Computed values

cubic CsPbF₃ (Pm3̄m) | HSE | calculated band gap 3.71 eV
Ti₂VFe₄Al (P4/mmm) | phonons alone in PBEsol, at 300 K | mean free path of electrons at 300 K 42.0 nm
TaSiAs (P4/nmm) | r²SCAN+rVV10, from the Fermi surface | mean plasma frequency 2.77 eV
MoNi₂B (Cmcm) | a learned potential, quasi-harmonic to first order, on a structure that the potential relaxed and DFT didn't | mean linear thermal expansion at 300 K by a learned potential 8.1 10⁻⁶/K | mean linear thermal expansion from 300 to 1000 K by a learned potential 9.1 10⁻⁶/K | mean Grüneisen parameter at 300 K by a learned potential 1.89 | thermal pressure coefficient at 300 K by a learned potential 6.41 MPa/K | thermal expansion along a at 300 K by a learned potential -4.8 10⁻⁶/K | thermal expansion along b at 300 K by a learned potential 13.8 10⁻⁶/K
KNaLi₁₂S₇ (P4/nmm) | the Bethe-Salpeter equation (on r²SCAN's bands) | binding energy of the lowest singlet exciton by the Bethe-Salpeter equation 0.347 eV
InGa₂Se₃ (Cm) | r²SCAN+rVV10 with independent particles and HSE06's gap, at long wavelengths | long-wave birefringence by independent particles 0.008 | long-wave refractive index by independent particles 2.71
BiOAt (Pnma) | r²SCAN+rVV10 | density 8.85 g/cm³ | energy above competing phases 95 meV/atom
BaGe₂P₂ (P4₂mc) | r²SCAN | calculated band gap 0.87 eV